Calculated properties

chalcopyrite AgAlS2 (space group I-42d), -1% uniaxial strain along [001]
functional: GGA-PBEsol
lowest optical phonon at the zone centre (negative if imaginary): 33.84 cm⁻¹
mean electronic relative permittivity: 6.146
long-wavelength refractive index (mean over directions): 2.479
birefringence (extraordinary less ordinary index): -0.081
expt.: unstrained AgAlS2 (chalcopyrite, I-42d): refractive index = 2.3

GaAlB2N4 (space group R3m)
functional: GGA-PBEsol
lowest optical phonon at the zone centre (negative if imaginary): 119.7 cm⁻¹
mean electronic relative permittivity: 5.122
long-wavelength refractive index (mean over directions): 2.263
birefringence (extraordinary less ordinary index): 0.001

YInSe3 (space group P3m1)
functional: rev-vdW-DF2
lowest optical phonon at the zone centre (negative if imaginary): 28.62 cm⁻¹

ScInSe2 (space group P63/mmc)
functional: HSE03
lowest optical phonon at the zone centre (negative if imaginary): 35.97 cm⁻¹

Pb3Sn2S4Se (space group R3m), +0.8% biaxial strain in the (0001) plane
functional: r²SCAN
lowest optical phonon at the zone centre (negative if imaginary): -59.41 cm⁻¹

Ga2AlTe3 (space group C2/m)
functional: rVV10
lowest optical phonon at the zone centre (negative if imaginary): 40.06 cm⁻¹

K2LiSb (space group R3m)
functional: optB88-vdW
lowest optical phonon at the zone centre (negative if imaginary): 93.08 cm⁻¹

LiLuNiSn (space group F-43m), +2% biaxial strain parallel to (001)
functional: HSE
lowest optical phonon at the zone centre (negative if imaginary): 134.5 cm⁻¹

chalcopyrite AgGaSe2, uniaxial [110] strain of +0.8%
functional: r²SCAN
lowest optical phonon at the zone centre (negative if imaginary): 24.74 cm⁻¹

Pt3Ni2Au (space group P4/mmm), under 7.5 GPa pressure
functional: EAM (force field)
lowest optical phonon at the zone centre (negative if imaginary): 59.47 cm⁻¹

Sc2HfCu (space group P4/mmm), +1% uniaxial strain along [001]
functional: MACE-MPA-0 (machine-learned potential)
lowest optical phonon at the zone centre (negative if imaginary): 94.80 cm⁻¹

HfTa2V3C6 (space group P4/mmm)
functional: GGA-PBEsol
lowest optical phonon at the zone centre (negative if imaginary): 91.14 cm⁻¹